Calculated properties

At the r2SCAN with half a core hole level, an O atom (neighbours Ga at 1.81 Å (which has 4 O), Zn at 1.86 Å (3 O), Zn at 2.03 Å (4 O); 3.14 Å from the defect) at an O vacancy (charge 0; the missing O was bonded to 1 In, 1 Ga and 1 Zn; nearest metals In at 1.6 Å, Ga at 1.7 Å, Zn at 2.2 Å, Zn at 3.0 Å and Ga at 3.6 Å) in am-InGaZnO4 (broadening = 1 eV, energy calibrated to expt. ZnO peak) (remark: such values missed their lab check; a learned potential made the glass) shows a photon energy at which the O K-edge absorption cross section first reaches 0.25 Mb of 531.85 eV, an O K-edge XAS centroid (528–548 eV) of 538.98 eV, an E_peak (O K-edge XAS, peak 1 of 3) of 536.2 eV, an O K-edge photoabsorption peak location (no. 2 of 3) of 539.0 eV and a hν at O K-edge XAS peak 3 of 3 of 545.0 eV. According to r2SCAN with half a core hole, an O atom (neighbours Zn at 1.98 Å (which has 6 O), In at 2.07 Å (6 O), In at 2.11 Å (6 O)) in amorphous In-Ga-Zn-O (In:Ga:Zn = 5:1:3) (melt-quench model no. 1, without defects, 1 eV smearing, energy calibration from the experimental ZnO peak position) (remark: such values missed their lab check; a learned potential made the glass) has a photon energy at which the O K-edge absorption cross section first reaches 0.25 Mb of 531.04 eV, an O K-edge XAS centroid (528–548 eV) of 538.31 eV, an E_peak (O K-edge XAS, peak 1 of 5) of 533.1 eV, an O K-edge photoabsorption peak location (no. 2 of 5) of 536.1 eV, a hν at O K-edge XAS peak 3 of 5 of 537.8 eV and an O K-edge XAS peak position (4th of 5 peaks) of 539.7 eV. According to LAK with a full core hole on r2SCAN geometries, an O atom (neighbours Ga at 1.87 Å (which has 4 O), Zn at 1.95 Å (4 O), Zn at 2.10 Å (4 O), Zn at 2.11 Å (4 O)) in amorphous In-Ga-Zn oxide (In:Ga:Zn = 1:3:6) (defect-free, quenched sample 4, 1 eV broadening, energy scale calibrated to ZnO's measured peak) (remark: such values missed their lab check; a learned potential made the glass) has a photon energy at which the O K-edge absorption cross section first reaches 0.25 Mb of 532.25 eV, an O K-edge XAS centroid (528–548 eV) of 538.67 eV, an E_peak (O K-edge XAS, peak 1 of 3) of 534.6 eV, an O K-edge photoabsorption peak location (no. 2 of 3) of 538.4 eV and a hν at O K-edge XAS peak 3 of 3 of 544.5 eV. According to r2SCAN with a full core hole, an O atom (neighbours Ga at 1.87 Å (which has 5 O), Zn at 1.92 Å (4 O), In at 2.04 Å (5 O); 2.71 Å from the defect) at an O vacancy (charge 0; the missing O was bonded to 1 In and 2 Ga; nearest metals In at 1.6 Å, Ga at 1.7 Å, Ga at 2.1 Å, Ga at 3.5 Å and Ga at 3.7 Å) in amorphous In-Ga-Zn-O (In:Ga:Zn = 1:2:1) (broadening = 1 eV, energy calibrated to expt. ZnO peak) (remark: such values missed their lab check; a learned potential made the glass) has a photon energy at which the O K-edge absorption cross section first reaches 0.25 Mb of 531.61 eV, an O K-edge XAS centroid (528–548 eV) of 538.86 eV, an E_peak (O K-edge XAS, peak 1 of 3) of 533.5 eV, an O K-edge photoabsorption peak location (no. 2 of 3) of 538.3 eV and a hν at O K-edge XAS peak 3 of 3 of 546.2 eV. According to LAK with a full core hole on r2SCAN geometries, an O atom (neighbours Ga at 1.91 Å (which has 4 O), Ga at 1.94 Å (4 O), Zn at 2.16 Å (4 O), In at 2.31 Å (5 O)) in amorphous In-Ga-Zn oxide (In:Ga:Zn = 2:1:1) (defect-free, quenched sample 1, 1 eV broadening, energy scale calibrated to ZnO's measured peak) (remark: such values missed their lab check; a learned potential made the glass) has a photon energy at which the O K-edge absorption cross section first reaches 0.25 Mb of 532.21 eV, an O K-edge XAS centroid (528–548 eV) of 538.39 eV, an E_peak (O K-edge XAS, peak 1 of 3) of 534.3 eV, an O K-edge photoabsorption peak location (no. 2 of 3) of 536.2 eV and a hν at O K-edge XAS peak 3 of 3 of 537.9 eV. According to r2SCAN with a full core hole, an O atom (neighbours Ga at 1.82 Å (which has 4 O), In at 2.08 Å (5 O), In at 2.13 Å (5 O); 2.39 Å from the defect) at an O vacancy (charge +2; the missing O was bonded to 4 In; nearest metals In at 2.4 Å, In at 2.5 Å, In at 2.6 Å, In at 3.1 Å and In at 3.2 Å) in a-In-Ga-O (cation ratio In:Ga = 3:1) (broadening = 1 eV, energy calibrated to expt. ZnO peak) (remark: such values missed their lab check; a learned potential made the glass; includes a lasting rearrangement of the glass) has a photon energy at which the O K-edge absorption cross section first reaches 0.25 Mb of 531.95 eV, an O K-edge XAS centroid (528–548 eV) of 538.54 eV, an E_peak (O K-edge XAS, peak 1 of 3) of 534.6 eV, an O K-edge photoabsorption peak location (no. 2 of 3) of 539.1 eV and a hν at O K-edge XAS peak 3 of 3 of 543.5 eV. According to LAK with a full core hole on r2SCAN geometries, an O atom (neighbours Zn at 1.95 Å (which has 5 O), Zn at 1.96 Å (4 O), Zn at 2.07 Å (4 O), In at 2.20 Å (4 O); 3.38 Å from the defect) at an O vacancy (charge 0; the missing O was bonded to 2 In and 2 Zn; nearest metals Zn at 1.7 Å, In at 1.7 Å, In at 2.3 Å, Zn at 3.0 Å and Ga at 3.5 Å) in amorphous In-Ga-Zn oxide (In:Ga:Zn = 1:1:2) (1 eV broadening, energy scale calibrated to ZnO's measured peak) (remark: such values missed their lab check; a learned potential made the glass; the structure isn't a minimum in HSE06) has a photon energy at which the O K-edge absorption cross section first reaches 0.25 Mb of 531.92 eV, an O K-edge XAS centroid (528–548 eV) of 538.59 eV, an E_peak (O K-edge XAS, peak 1 of 3) of 534.7 eV, an O K-edge photoabsorption peak location (no. 2 of 3) of 538.3 eV and a hν at O K-edge XAS peak 3 of 3 of 545.4 eV. According to LAK with a full core hole on r2SCAN geometries, an O atom (neighbours Ga at 1.87 Å (which has 5 O), Zn at 1.97 Å (4 O), In at 2.23 Å (5 O), In at 2.31 Å (6 O); 2.96 Å from the defect) at an O vacancy (charge 0; the missing O was bonded to 2 In and 2 Zn; nearest metals Zn at 1.6 Å, Zn at 1.7 Å, In at 1.9 Å, In at 2.6 Å and Ga at 3.4 Å) in amorphous In-Ga-Zn oxide (In:Ga:Zn = 2:1:2) (1 eV broadening, energy scale calibrated to ZnO's measured peak) (remark: such values missed their lab check; a learned potential made the glass) has a photon energy at which the O K-edge absorption cross section first reaches 0.25 Mb of 532.19 eV, an O K-edge XAS centroid (528–548 eV) of 538.52 eV, an E_peak (O K-edge XAS, peak 1 of 2) of 535.3 eV and an O K-edge photoabsorption peak location (no. 2 of 2) of 538.1 eV. According to r2SCAN with half a core hole, an O atom (neighbours In at 2.09 Å (which has 6 O), In at 2.11 Å (6 O), In at 2.24 Å (5 O), In at 2.26 Å (6 O); 3.19 Å from the defect) at an O vacancy (charge +2; the missing O was bonded to 1 In and 2 Ga; nearest metals Ga at 1.9 Å, In at 2.5 Å, Ga at 2.7 Å, In at 3.4 Å and Ga at 3.5 Å) in amorphous In-Ga oxide (In:Ga = 1:1) (1 eV broadening, energy scale calibrated to ZnO's measured peak) (remark: such values missed their lab check; a learned potential made the glass; includes a lasting rearrangement of the glass) has a photon energy at which the O K-edge absorption cross section first reaches 0.25 Mb of 531.58 eV, an O K-edge XAS centroid (528–548 eV) of 538.50 eV, an E_peak (O K-edge XAS, peak 1 of 2) of 533.9 eV and an O K-edge photoabsorption peak location (no. 2 of 2) of 539.9 eV. According to r2SCAN with half a core hole, an O atom (neighbours Ga at 1.99 Å (which has 5 O), In at 2.16 Å (5 O), Ga at 2.20 Å (5 O), In at 2.38 Å (6 O)) in amorphous In-Ga-Zn-O (In:Ga:Zn = 3:1:1) (melt-quench model no. 2, without defects, 1 eV smearing, energy calibration from the experimental ZnO peak position) (remark: such values missed their lab check; a learned potential made the glass) has a photon energy at which the O K-edge absorption cross section first reaches 0.25 Mb of 531.15 eV, an O K-edge XAS centroid (528–548 eV) of 538.50 eV, an E_peak (O K-edge XAS, peak 1 of 4) of 533.4 eV, an O K-edge photoabsorption peak location (no. 2 of 4) of 539.1 eV, a hν at O K-edge XAS peak 3 of 4 of 544.5 eV and an O K-edge XAS peak position (4th of 4 peaks) of 546.7 eV. At the r2SCAN with a full core hole level, an O atom (neighbours In at 2.05 Å (which has 5 O), In at 2.15 Å (5 O), In at 2.31 Å (6 O), In at 2.54 Å (6 O); 2.59 Å from the defect) at an O vacancy (charge +2; the missing O was bonded to 3 In and 1 Zn; nearest metals In at 2.4 Å, In at 2.5 Å, Zn at 2.7 Å, In at 2.9 Å and Zn at 3.1 Å) in amorphous In-Ga-Zn-O (In:Ga:Zn = 5:1:6) (broadening = 1 eV, energy calibrated to expt. ZnO peak) (remark: such values missed their lab check; a learned potential made the glass) shows a photon energy at which the O K-edge absorption cross section first reaches 0.25 Mb of 530.47 eV, an O K-edge XAS centroid (528–548 eV) of 537.74 eV, an E_peak (O K-edge XAS, peak 1 of 2) of 533.2 eV and an O K-edge photoabsorption peak location (no. 2 of 2) of 537.8 eV. At the r2SCAN with half a core hole level, an O atom (neighbours Zn at 1.89 Å (which has 4 O), Zn at 2.02 Å (4 O), In at 2.04 Å (5 O), Zn at 2.14 Å (4 O)) in amorphous In-Ga-Zn-O (In:Ga:Zn = 4:2:3) (melt-quench model no. 4, without defects, 1 eV smearing, energy calibration from the experimental ZnO peak position) (remark: such values missed their lab check; a learned potential made the glass) shows a photon energy at which the O K-edge absorption cross section first reaches 0.25 Mb of 531.51 eV, an O K-edge XAS centroid (528–548 eV) of 538.94 eV, an E_peak (O K-edge XAS, peak 1 of 3) of 535.4 eV, an O K-edge photoabsorption peak location (no. 2 of 3) of 538.9 eV and a hν at O K-edge XAS peak 3 of 3 of 543.5 eV.